Calculated properties

When monoclinic Tl2AgCu2Br6 in C2/m is calculated with r²SCAN+rVV10, the atomic volume is 29 Å³/atom.

We ran r2SCAN on rhombohedral K2PdTe3O12 in R-3m and found that its band gap pressure coefficient is 54.4 meV/GPa, its calculated band-gap deformation potential dE_g/d ln V is -6.21 eV, its calculated derivative of the smallest direct gap with respect to ln V is -6.28 eV and its B is 114 GPa.

When orthorhombic Ca5Mg2Ni2 in Cmce is calculated with r2SCAN, the mean Ca Bader volume is 17.6 Å³, the mean Mg Bader volume is 49.4 Å³ and the mean Ni Bader volume is 33.6 Å³.

We ran r2SCAN on orthorhombic Nb6VAu in Cmmm and found that its avg. Bader charge (Nb) is 0.24 e, its avg. Bader charge (V) is 0.23 e and its avg. Bader charge (Au) is -1.65 e.